{"formula": "pristine Pt(111)", "case": "F atom (bonded to Pt of the surface) of the adsorbed product of the step WF6 → WF5* + F*, areal coverage of 0.94 per square nanometer", "xc": "PBEsol ΔSCF on r²SCAN+rVV10 geometries", "remark": "not checked against measurements; the program warned about the relaxation's electronic state; the product may have lower forms", "BE(F 1s) + Φ(adsorbate-free surface) − BE(F 1s, F bonded to W in WF₆ gas) [eV]": -6.05}
{"formula": "pristine Ru(0001)", "case": "F atom (in F3S; bonded to S; F-S 1.63 Å; one of 2 alike) of reacted SF4 (split into F3S (on Ru) and F (on Ru)), areal coverage of 0.99 per square nanometer", "xc": "r²SCAN ΔSCF on r²SCAN+rVV10 geometries", "remark": "not checked against measurements; other products may be lower", "ΔEB(F 1s) + Φ(adsorbate-free surface), relative to the average over 4 F bonded to S in gaseous SF₄ [eV]": -4.16, "initial-state part of the F 1s shift (relative to F bonded to S in gaseous SF4, a mean over 4 such atoms, after adding the adsorbate-free surface's work function) [eV]": -0.64, "final-state (screening) part of the F 1s shift (relative to F bonded to S in gaseous SF4, a mean over 4 such atoms, after adding the adsorbate-free surface's work function) [eV]": -3.52}